Simulation summary

HfO2:(Al,V) in the polar Pca2₁ phase, on 3.12% and 3.12% of cation sites respectively, stress-free, Hf30AlVO64 SQS supercell, one configuration; DFT-LDA (remark: not checked against measurements); isotropic aggregate bulk modulus, (K_V + K_R)/2: 209 GPa; Hill shear modulus, G_H: 108 GPa
*SiHN(CH3)2 → *SiN(CH3)2 + *H on CoSi2(111) (Si-terminated); r2SCAN+rVV10//rev-vdW-DF2 (remark: the same calculation in rev-vdW-DF2 missed its lab check); activation energy from the adsorbed reactant: 0.78 eV
the aqueous oxidation of the Si-C bond of Si(OH)3-CH2SiH3 (a cluster model of SiC or SiCO) by H2O2 with F⁻, 3 further explicit waters, etchant at 1 mol/L, its parts already together, multistep oxidation; ωB97M-V/SMD//B3LYP-D4 (remark: this method missed its lab check; in ωB97M-V/SMD it lies below a neighboring minimum, so is no barrier from that side); Gibbs energy of activation for TS1 measured from the separated reactants (Si-O formation and H transfer, 25 °C): 64.6 kJ/mol
freestanding (101)-oriented tetragonal HfO2 (P42/nmc) thin film with a thickness of 5 cation layers, both surfaces with 2 × (2 F in place of one O) per 45 Å² cell each, indexed to a 3.6 Å × 3.6 Å × 5.2 Å cell; LDA on r2SCAN+rVV10 geometries (remark: not checked against measurements; it may have no barrier to the lower form; only metastable); E_surf (mean of both faces, relative to the crystal and free HF and H2O at 0 K): -0.10 J/m²; E_form referenced to monoclinic P21/c bulk and free molecular HF and H2O at 0 K: 85.6 meV per cation; reaction energy ΔE_r of the pristine film with HF, releasing H2O, per O replaced by 2 F (negative if favourable): -2.206 eV; magnitude of the vacuum-level offset between the two faces: 0.02 eV
Ruddlesden-Popper phase Sr3Ti2O7, single-domain I4/mmm phase at 0 K, (001) thin film with -0.5% in-plane biaxial strain, axes as in the undistorted RP cell, a ≤ b, strain held fixed; DFT (PBEsol) (remark: the same calculation in r2SCAN+rVV10 missed its lab check); out-of-plane ε_r between E = −1 and +1 MV/cm: 30.9; induced polarization along the film normal at E = 1 MV/cm: 2.65 μC/cm²; stored energy density U (E = 1 MV/cm, out of plane): 1.33 J/cm³
non-polar orthorhombic (Pbcn) HfO2 with Al on 3.12% of the cation sites and Ta on 3.12% of the cation sites, stress-free, one quasi-random Hf30AlTaO64 cell; r2SCAN meta-GGA (remark: not checked against measurements); shortest cell edge in the pseudocubic setting: 4.885 Å; length of the middle pseudocubic axis: 5.200 Å; longest pseudocubic lattice constant: 5.721 Å
Ga-As bond breaking by HF2⁻(aq) in GaAs modeled as a Ga(OH)2(H2O)-AsH2 cluster, microsolvated by 3 extra waters, 1 mol/L etchant, metal binds the entering ligand first; ωB97M-V/SMD//B3LYP-D4 (remark: this method missed its lab check; includes the metal's uptake of water; the metal may hold too few waters); ΔG_RC relative to isolated reactants (T = 25 °C): -2.7 kJ/mol; relative Gibbs energy of TS1 (Ga-F formation, 25 °C, separated reactants taken as zero): 28.4 kJ/mol; G(first intermediate) − G(separated reactants) at 25 °C (intermediate with the bond intact and a new non-water group on the metal): -14.3 kJ/mol; ΔG of TS2 vs. separated reactants (H transfer, 25 °C): 46.0 kJ/mol; Gibbs free energy of the second intermediate (bond intact, new non-water ligand on the metal) relative to the separated reactants at 25 °C: 32.3 kJ/mol; G(product complex) − G(separated reactants) at 25 °C: -29.3 kJ/mol
the gas-phase reaction Ge(OEt)4 + H2O → Ge(OH)(OEt)3 + EtOH; ωB97M-V//PBE0-D3(BJ) (remark: not checked against measurements; the barrier from the reactants' complex may be much higher); one-step barrier height in enthalpy at 298 K with respect to the free reactants: 51.0 kJ/mol; one-step Gibbs free energy barrier at 298 K and 1 bar relative to the separated reactants: 100 kJ/mol; one-step Gibbs free energy barrier at 500 K and 1 bar relative to the separated reactants: 133 kJ/mol; one-step Gibbs free energy barrier at 700 K and 1 bar relative to the separated reactants: 166 kJ/mol